Simulation summary

Crystal  Symmetry  Functional  Result
Sr₂NiRhO₆  #87  r2SCAN+U  energy above hull 0.0 meV/atom; density 5.99 g/cm³
BaYbSi4N7  P63mc  r2SCAN meta-GGA  energy above hull 0.0 meV/atom; cohesive energy 5.74 eV/atom; density 5.61 g/cm³; formation energy with spin-orbit coupling -1.420 eV/atom